compound; case; functional; remark; result
loss of one H atom from adsorbed CH3CH2OH to the Rh(111) surface, leaving CH3CH2O* and H*, at a PF3 precoverage of 3.0 per nm²; periodic surface cell of 1.01 square nanometres; optB88-vdW//rev-vdW-DF2; not checked against measurements; energy change of the surface reaction, each species adsorbed on its own -0.14 eV
the reaction Ni(cyclo[C(CHCH3)CHCHCHCH])* → Ni* + cyclo[C(CHCH3)CHCHCHCH]* on Ni/Si-terminated NiSi(010) (axes b < a < c); -; r²SCAN+rVV10//rev-vdW-DF2; "this method puts whole depositions too far uphill; a bond is so stretched that an adsorbate may be little more than its pieces"; energy change of the surface reaction, each species adsorbed on its own -0.38 eV
cleavage of CoCl2* into CoCl* + Cl* on a CoSi2(111) slab terminated by Si and pre-covered by 5.4 CH3 per nm²; periodic surface cell of 1.12 square nanometres; r²SCAN+rVV10//rev-vdW-DF2; "this method puts whole depositions too far uphill; the surface itself rearranges; the layer rearranges into a lower form than its reference"; energy change of the surface reaction, each species adsorbed on its own -0.24 eV
a-Si:H with C_H = 10 at.% (simulation cell: H12Si108); reaction Si-Si + CH3OH → Si-OCH3 + H-Si of one molecule with one Si-Si bond, lowest of all such bonds tested; rev-vdW-DF2 on r²SCAN+rVV10 geometries; "the same calculation in r2SCAN+rVV10 missed its lab check on reaction energies; a learned potential made the glass; some cells of the glass have a lower form; includes a settling of the glass itself"; overall reaction energy from the free gas molecule and guest-free glass to the product (negative if downhill) -1.76 eV
transfer of one hydrogen atom from H2O* to the surface, leaving OH*, on Ir(111) initially covered with 1.9 Cp rings/nm²; periodic surface cell of 1.61 square nanometres; r²SCAN+rVV10//rev-vdW-DF2; "not checked against measurements; the layer rearranges into a lower form than its reference; the layer has a lower arrangement that the search missed"; energy change of the surface reaction, each species adsorbed on its own -0.10 eV
H-terminated Ge(001)-(2×1) except at the reaction site; reaction CH3* + H* → CH4(g) (recombinative desorption) at the two atoms of one dimer (Ge-CH3 and Sn-H), 2.56 nm² simulation cell; RPBE//r²SCAN+rVV10; "not checked against measurements; the surface rearranged as it relaxed"; "reaction energy including product desorption -0.01 eV; E_rxn, adsorbed final state, no desorption 0.12 eV; E_des of the gaseous product -0.13 eV"
otherwise clean Ge(001)-2×1; "reaction BCl2* → BCl* + Cl* (decomposition of an adsorbed fragment; the group's Cl moves to a surface Ge atom that is three or more bonds from its site, and its B atom bonds to a surface Ge atom that is bonded to its site) at neighbouring atoms of two dimers in one row (Ge-BCl2 and Ge-Cl), 2.56 nm² cell"; RPBE//r²SCAN+rVV10; "not checked against measurements; other bonds change too"; E_rxn 0.42 eV
reaction Al(Me-amd)Cl2* → Al(Me-amd)Cl* + Cl* on Al/Cu-terminated θ-CuAl2(101); Me-amd: N,N'-dimethylacetamidinate; RPBE//rev-vdW-DF2; this method puts whole depositions too far uphill; energy change of the surface reaction, each species adsorbed on its own 0.00 eV
reaction CH3* → CH2* + H* on Si-terminated PtSi(011) (axes b < a < c) precovered with 15.8 Si per nm²; periodic surface cell of 1.58 square nanometres; RPBE//rev-vdW-DF2; "not checked against measurements; the surface itself rearranges; the layer rearranges into a lower form than its reference; an adsorbed state may be short-lived; the search may have missed a lower arrangement of the layer"; energy change of the surface reaction, each species adsorbed on its own 0.42 eV
α-cristobalite SiO2(101) slab with 4.9 single Si–OH groups per square nanometer of surface; "reaction O-AlMeCl* + H → O-AlCl(CH2)* + H2 (hydrogen abstraction by a radical; following O-H* + AlMe2Cl → O-AlMeCl* + CH4; the grafted Al is bonded to one O and one OH of the surface), computational cell spanning 1.63 nm^2"; rev-vdW-DF2//r²SCAN+rVV10; not checked against measurements; "energy of reaction ΔE_r (reactants and products both separated) -0.19 eV; energy change on going from infinitely separated reactants to surface-bound products, before any desorb -0.26 eV; desorption energy E_des of the gaseous product 0.07 eV"
β-Si3N4(0001) terminated with 6.0 NH2/nm² and 6.0 NH/nm²; "etch step (*N)2SiF2 + HCl(g) → (*N)SiClF2 + *NH (HCl breaking the Si-N back bond; once the site has reacted with 1 HF; the site also has a dative bond to *NH2), in-plane supercell area: 1.50 nm2"; ωB97M-V//r²SCAN+rVV10; not checked against measurements; reaction energy from the separated reactants to the product 0.16 eV
splitting of surface-bound SiBr3I into surface-bound SiBr3 and one iodine adatom on the molybdenum/silicon-terminated (110) face of tetragonal MoSi2; -; r²SCAN+rVV10//rev-vdW-DF2; not checked against measurements; energy change of the surface reaction, each species adsorbed on its own -0.62 eV
Ni(CO)2* dissociation to Ni(CO)* + CO* on Ni2Al3(10-11)-Al; -; RPBE//rev-vdW-DF2; this method puts whole depositions too far uphill; energy change of the surface reaction, each species adsorbed on its own 0.59 eV
the reaction TaCl* → Ta* + Cl* on Si-terminated TaSi2(10-12) precovered with 5.2 Cl per nm²; 1.53 nm² cell; RPBE//rev-vdW-DF2; "this method puts whole depositions too far uphill; the layer rearranges into a higher form than its reference, and a lower one may exist; the surface itself rearranges"; energy change of the surface reaction, each species adsorbed on its own 1.79 eV
C2H5* → C2H4* + H* on the Si-terminated Mo5Si3(110) surface; -; r²SCAN+rVV10//rev-vdW-DF2; not checked against measurements; energy change of the surface reaction, each species adsorbed on its own -0.42 eV
reaction AlH(acac)* → Al(acac)* + H* on Al-terminated NiAl(100); acac: acetylacetonate; rev-vdW-DF2; this method puts whole depositions too far uphill; energy change of the surface reaction, each species adsorbed on its own 0.25 eV
C2H2* → CHC* + H* on the Al-terminated D0₂₃ ZrAl3(110) surface; -; optB88-vdW//rev-vdW-DF2; not checked against measurements; energy change of the surface reaction, each species adsorbed on its own 0.78 eV
H-covered Si(110) surface, apart from the reacting sites; reaction Cl* + H* → HCl(g) (recombinative desorption) at two top atoms that face each other across a trough (Ge-Cl and Ge-H), 1.25 nm² simulation cell; r²SCAN+rVV10; not checked against measurements; reaction energy including product desorption 2.40 eV
Ru(10-10) with 1.1 Cl per nm² on its terrace; etch step *RuCl2 + *Cl → RuCl3(g) (the Ru is an adatom, and takes Cl from the terrace), 0.92 nm² cell; rev-vdW-DF2//r²SCAN+rVV10; "not checked against measurements; its electronic state is in doubt; r2SCAN+rVV10's magnetism here may be an artefact"; energy of reaction to the adsorbed products, desorption energy not included 0.42 eV
adsorbed CH3N(CH2)CH2 → adsorbed CH2N(CH2)CH2 + adsorbed H on η2-CuAl(001) with Al/Cu termination, lattice axes labelled so that b < c < a; -; optB88-vdW//rev-vdW-DF2; not checked against measurements; energy change of the surface reaction, each species adsorbed on its own 0.68 eV
borophosphosilicate glass (Si28B6P4O75, B:P:Si = 3:2:14); reaction P-O + H2S → P-SH + H-O of one molecule with one P-O bond, single representative site, bond length 1.56 Å, bond angle 134° at the leaving O, nearest neighbors 4 O for the attacked P and 1 P and 1 Si for the leaving O; rev-vdW-DF2 on r²SCAN+rVV10 geometries; "the same calculation in r2SCAN+rVV10 missed its lab check on reaction energies; the glass is a bond-switching model"; overall reaction energy from the free gas molecule and guest-free glass to the product (negative if downhill) 0.73 eV
bond-breaking step Si2H6* → SiH3SiH2* + H* on fluorine-precovered molybdenum (321), 10.8 F nm⁻²; periodic surface cell of 1.11 square nanometres; optB88-vdW//rev-vdW-DF2; "not checked against measurements; an adsorbate has partly split; an adsorbed state may be short-lived; it may split as it lands"; energy change of the surface reaction, each species adsorbed on its own -0.09 eV
glassy SnO2; reaction Sn-O + H2 → Sn-H + H-O of one molecule with one Sn-O bond, one site selected for a low-lying transition state and product, d(Sn–O) = 1.93 Å, ∠Sn–O–Sn = 128°, attacked Sn with 5 O neighbors, leaving O with 2 Sn; r²SCAN on r²SCAN+rVV10 geometries; "the same calculation in r2SCAN+rVV10 missed its lab check on reaction energies; a learned potential made the glass; the search is unsure in glasses with a metal; reducing the cations instead may be far more favourable; the attacked bond doesn't fully break"; overall reaction energy from the free gas molecule and guest-free glass to the product (negative if downhill) -0.61 eV
hydroxylated monoclinic HfO2(001), with 7.6 bridging OH per nm²; "reaction O-H* + O-Ta(NMe2)4* → (O)2Ta(NMe2)3* + HNMe2 (later ligand exchange; following O-H* + Ta(NMe2)5 → O-Ta(NMe2)4* + HNMe2; the grafted Ta is bonded to two O and one OH of the surface), computational cell spanning 1.06 nm^2"; RPBE//r²SCAN+rVV10; "not checked against measurements; other bonds change too"; "energy of the separated products relative to the initial state -2.21 eV; desorption energy E_des of the gaseous product -1.28 eV"